{"compound": "YScO3 (4H)", "system": "unstressed", "method": "PBEsol", "remark": "not checked against measurements; the 4H hexagonal cell is probably only metastable; the 4H hexagonal cell's phonons weren't tested", "energy relative to the perovskite phase [meV per formula unit]": 432.9}
{"compound": "one titanium atom incorporated on the ruthenium sublattice of RuAl at 4.3 Å below the aluminum-terminated (100) face", "method": "rev-vdW-DF2", "height of Ti above the clean surface's top atoms [Å]": -4.24, "displacement of Ti from the lattice site [Å]": 0.06, "distance from Ti to the nearest Al [Å]": 2.72, "distance from Ti to the nearest Ru [Å]": 2.73, "Bader charge of Ti [e]": 1.09, "largest displacement of a host atom [Å]": 0.25}
{"compound": "β-Si3N4(0001) slab covered with 6.0 F/nm² and 6.0 NH/nm²", "system": "etch step (*N)2(*NH)SiF + CH3F(g) → (*N)2SiF2 + *NH(CH3) (CH3F breaking the Si-N back bond (to *NH)), periodic slab with a lateral area of 1.50 nm²", "method": "transition-state theory on HSE06-D3(BJ)//r2SCAN+rVV10 with a CCSD(T) cluster correction", "remark": "r2SCAN+rVV10 missed its lab check on barriers; a lower path may exist", "log10 of the rate of crossing the barrier in s⁻¹ (from the gas at 1 Torr, per free site, 25 °C)": -62.5, "log10 of the rate of crossing the barrier in s⁻¹ (from the gas at 1 Torr, per free site, 250 °C)": -35.1, "log10 of the rate of crossing the barrier in s⁻¹ (from the gas at 1 Torr, per free site, 600 °C)": -20.3, "log10 of the rate constant of crossing the barrier in s⁻¹ (from the adsorbed state, 25 °C)": -57.3, "log10 of the rate constant of crossing the barrier in s⁻¹ (from the adsorbed state, 250 °C)": -28.1, "log10 of the rate constant of crossing the barrier in s⁻¹ (from the adsorbed state, 600 °C)": -12.5}
{"compound": "clean (111) surface of germanium in its 2×2 adatom reconstruction", "system": "reaction SiH2Cl2(g) → SiH2Cl* + Cl* (dissociative adsorption; SiH2Cl goes to the Ge rest atom and Cl to the Ge adatom) at an adatom and the nearest rest atom (bare Ge and bare Ge), 1.66 nm² slab cell", "method": "transition-state theory on r2SCAN+rVV10", "remark": "this method missed its lab check on barriers", "log10 of the rate of crossing the barrier in s⁻¹ (from the gas at 1 Torr, per free site, 300 °C)": -0.3, "log10 of the rate of crossing the barrier in s⁻¹ (from the gas at 1 Torr, per free site, 400 °C)": -0.1, "log10 of the rate of crossing the barrier in s⁻¹ (from the gas at 1 Torr, per free site, 500 °C)": 0.1, "log10 of the rate constant of crossing the barrier in s⁻¹ (from the adsorbed state, 300 °C)": 7.5, "log10 of the rate constant of crossing the barrier in s⁻¹ (from the adsorbed state, 400 °C)": 8.1, "log10 of the rate constant of crossing the barrier in s⁻¹ (from the adsorbed state, 500 °C)": 8.5}
{"compound": "gas-phase reaction SiH2Me2 + HF → SiH2MeF + CH4", "method": "CCSD(T)//PBE0-D3(BJ)", "remark": "not checked against measurements; the barrier from the reactants' complex may be much higher", "activation enthalpy at 298 K (one step, from separated reactants) [kJ/mol]": 153.4}
{"compound": "gaseous tetraethoxysilane (Si(OEt)4)", "system": "C atom (bonded to 2 H, O and C; one of 4 alike), free molecule", "method": "r2SCAN on r2SCAN+rVV10 geometries", "Bader charge of C (ground state) [e]": 0.56, "Bader charge of C (with the core hole, counting its charge) [e]": -0.56}
{"compound": "the gas-phase reaction NbF4I → NbF4 + I", "method": "r2SCAN-D4//PBE0-D3(BJ)", "remark": "not checked against measurements", "bond dissociation enthalpy at 298 K [kJ/mol]": 228.2}
{"compound": "La-doped monoclinic HfO2 (P21/c) with La on 6.25% of cation sites and charge-compensating vacancies on 1.56% of O sites", "system": "coherent with the (001) plane of the polar phase at +3% biaxial strain, in its own most stable orientation, one SQS supercell (Hf30La2O63)", "method": "r2SCAN+rVV10", "volume per cation site [Å³]": 35.48, "mean in-plane stress (positive if tensile) [GPa]": 3.4}
{"compound": "gas-phase reaction TeCl(OH) → TeCl + OH", "method": "a collision-limit estimate on ωB97M(2)//PBE0-D3(BJ)", "remark": "not checked against measurements; spin-orbit coupling is treated only roughly", "log10 of an upper bound on the high-pressure rate constant in s⁻¹ (200 °C)": -13.2, "log10 of an upper bound on the high-pressure rate constant in s⁻¹ (300 °C)": -8.0, "log10 of an upper bound on the high-pressure rate constant in s⁻¹ (400 °C)": -4.4}
{"compound": "amorphous Ga-Zn oxide (Ga:Zn = 1:2)", "system": "O atom (bonded to 2 Ga and 2 Zn; 3.49 Å from the defect) at interstitial H (charge +1; as a hydroxyl; nearest metals Zn at 2.3 Å, Ga at 2.4 Å, Ga at 2.8 Å, Zn at 3.0 Å and Zn at 3.1 Å)", "method": "r2SCAN", "remark": "not checked against measurements; a learned potential made the glass; includes a lasting rearrangement of the glass; without the cell's charged background, about 0.2 eV higher per unit of positive charge; with the core hole its sign may differ", "initial-state O 1s binding-energy shift (relative to its element's mean in the defect-free film) [eV]": 0.76, "initial-state O 1s binding-energy shift (relative to the same atom without the defect) [eV]": -0.14}
{"compound": "m-hafnium(IV) oxide", "system": "F-N pair (F_O–N_O), charge 0, on the O site with 3 Hf at 2.04 to 2.14 Å and the O site with 4 Hf at 2.14 to 2.25 Å, atom: F with 3 Hf at 2.11 to 2.31 Å, 3 O at 2.53 to 2.71 Å and 1 N at 2.54 Å, part of the defect", "method": "r2SCAN ΔSCF", "remark": "such values missed their lab check, which had only other elements", "core-level F 1s binding-energy shift (relative to F on O's site at charge +1) [eV]": -0.45, "initial-state part of the F 1s shift (relative to F on O's site at charge +1) [eV]": -0.41, "final-state (screening) part of the F 1s shift (relative to F on O's site at charge +1) [eV]": -0.04}
{"compound": "amorphous In-Ga-Zn oxide (In:Ga:Zn = 4:1:1)", "system": "O atom (bonded to 1 In and 2 Zn; 2.97 Å from the defect) at interstitial H (charge +1; as a hydroxyl; nearest metals In at 2.7 Å, Ga at 2.7 Å, In at 2.7 Å, In at 2.8 Å and In at 2.9 Å)", "method": "LAK on r2SCAN geometries", "remark": "such values missed their lab check; a learned potential made the glass; the sign means little, as η is near 1", "quadrupole coupling C_Q of ¹⁷O [MHz]": -3.83}
{"compound": "4H-carborundum", "space_group": "P63mc, hexagonal", "system": "C interstitial (C_i), spin magnetic moments of 0 and 1 μB in charge states +2 and +1, respectively", "method": "HSE06", "mass-weighted displacement ΔQ between the charge states (+2/+1) [amu^½ Å]": 1.07, "largest displacement of an atom between the charge states (+2/+1) [Å]": 0.09}
{"compound": "O vacancy with added 2 H near the interface of amorphous HfO2 on monolayer WSe2", "system": "in the amorphous HfO2, 2.0 Å away from interface 1", "method": "HISS", "remark": "one site in one model; one charge is only metastable; the same calculation in HSE06 missed its lab check", "transition level above valence band of monolayer WSe2 (+2/+1) [eV]": 2.64, "transition level above valence band of monolayer WSe2 (+1/0) [eV]": -0.23}
{"compound": "the reactant complex of the gas-phase oxidative addition IrCl(CO)2 + NH3 → IrH(NH2)Cl(CO)2", "system": "singlet", "method": "r2SCAN-D4//ωB97X-D3(BJ)", "remark": "not checked against measurements", "enthalpy at 298 K relative to the separated reactants [kJ/mol]": -156.6}
{"compound": "non-crystalline In-Ga oxide of metal composition In:Ga = 2:1", "system": "O atom (bonded to 2 In and 1 Ga; 3.58 Å from the defect) at interstitial H (charge -1; as a hydroxyl; nearest metals Ga at 2.4 Å, In at 2.4 Å, Ga at 2.4 Å, In at 2.7 Å and Ga at 2.7 Å)", "method": "r2SCAN", "remark": "not checked against measurements; a learned potential made the glass; the structure isn't a minimum in HSE06; metals trap two of the electrons, and in HSE06 such forms are almost never as stable as charge +1; without the cell's charged background, about 0.2 eV higher per unit of positive charge; with the core hole its sign may differ", "initial-state O 1s binding-energy shift (relative to its element's mean in the defect-free film) [eV]": -0.34, "initial-state O 1s binding-energy shift (relative to the same atom without the defect) [eV]": -0.85}
{"compound": "fcc platinum", "system": "substitutional Ir dopant (Ir_Pt)", "method": "PBEsol", "remark": "this method missed its lab check", "isotropic principal value of the elastic dipole (positive if it expands the crystal) [eV]": -1.8}
{"compound": "the gas-phase dissociative ionization e⁻ + PO(OH)2 → P(OH)2⁺ + O + 2 e⁻", "method": "ωB97M-V//ωB97X-D3(BJ)", "remark": "not checked against measurements", "thermochemical threshold energy at 0 K [eV]": 12.33}
{"compound": "organosilicate glass (SiCOH) with two methyl groups to three Si (modelled as Si27C18O45H54)", "system": "reaction Si-O + NH3 → Si-NH2 + H-O of one molecule with one Si-O bond, at one 1.63 Å bond picked as typical, with the attacked Si bonded to 3 O and 1 C, and the leaving O to 2 Si at an angle of 148° to the bond, at the transition state", "method": "r2SCAN+rVV10", "remark": "the glass is a bond-switching model", "distance from the attacked Si to the leaving O [Å]": 2.33, "distance from the attacked Si to the molecule's N [Å]": 1.87, "distance from the molecule's N to the transferred H [Å]": 1.08, "distance from the leaving O to the transferred H [Å]": 1.53}
{"compound": "cubic Ta3Al2C (tantalum aluminum carbide)", "space_group": "P4132, cubic", "system": "at the r2SCAN equilibrium geometry", "method": "LAK + Boltzmann transport with a constant mean free path", "remark": "the same calculation in r2SCAN missed its lab check", "apparent carrier density from the size of the mean Hall coefficient at 295 K [×10²² cm⁻³]": 0.461, "Hall mobility at 295 K per nm of mean free path [cm²/(V s)]": 4.08}
{"compound": "aqueous-phase reaction of H2SO4 with Si(OH)3(OSiH3) to form Si(OH)3(OS(O)2(OH)) and SiH3(OH)", "system": "undissociated species, c = 1 mol/L, pure H2O as implicit solvent only", "method": "ωB97M-V/SMD//B3LYP-D4", "remark": "checked against only a few measurements", "Gibbs energy of reaction at 25 °C [kJ/mol]": 19.1, "electronic energy of reaction [kJ/mol]": 13.9}
{"compound": "Pb_Sn defect in a free-standing 1T-SnS2 monolayer", "method": "rev-vdW-DF2", "remark": "one charge is never the lowest in HSE06 (negative U); such values missed their lab check", "transition level above valence band (+2/+1) [eV]": -0.21, "transition level below conduction band (+2/+1) [eV]": 1.70, "transition level relative to the vacuum level (+2/+1) [eV]": -7.16, "transition level above valence band (+1/0) [eV]": -0.49, "transition level below conduction band (+1/0) [eV]": 1.98, "transition level relative to the vacuum level (+1/0) [eV]": -7.44}
{"compound": "InGaZnO4 quenched into the amorphous state at 270 K ps⁻¹", "system": "O atom (bonded to 2 Ga and 1 Zn; 2.75 Å from the defect) at an O vacancy holding two H (charge 0; as two H on metals; the missing O was bonded to 2 In and 2 Ga; nearest metals Ga at 1.8 Å, In at 2.1 Å, Ga at 2.4 Å, In at 2.5 Å and In at 3.6 Å)", "method": "r2SCAN", "remark": "such values missed their lab check; a learned potential made the glass", "quadrupole coupling C_Q of ¹⁷O [MHz]": -4.24, "field-gradient asymmetry η": 0.84}
{"compound": "TaC", "space_group": "Fm-3m", "system": "H migration by the interstitial mechanism, no tunneling", "method": "RPBE + harmonic transition-state theory on rescaled r2SCAN geometries and vibrations", "remark": "not checked against measurements; most of the impurity would be trapped at vacancies, so a measured diffusivity would be lower", "log10 of the diffusivity in m²/s (100 °C)": -10.1, "log10 of the diffusivity in m²/s (400 °C)": -8.5, "log10 of the diffusivity in m²/s (800 °C)": -7.7, "activation energy of diffusion (Arrhenius slope at 400 °C) [eV]": 0.28, "log10 of the diffusion prefactor D0 in m²/s (400 °C)": -6.4}